compound, symmetry, case, method, remark, ΔE_sub [eV]
Hf2CH, "R-3m, No. 166", "point defect N_C, 1/7 substitution", SevenNet-l3i5 (machine-learned potential), -, -1.55
ZrSnS4, P3m1, "I substituting for S (site 3 of 8), 1 in 24", DFT-LDA, doubtful: it includes the strain energy of another functional's geometry, 0.36
Sc4InN5, C2/m, "O substituting for N (next to 1 In and 5 Sc), 1 in 15", DFT-LDA, doubtful: it includes the strain energy of another functional's geometry, -2.74
GeMg2O6Si, "R3, No. 146", "point defect Sn_Mg (site 2 of 2), 1/8 substitution", PET-OMat-S (machine-learned potential), -, 5.77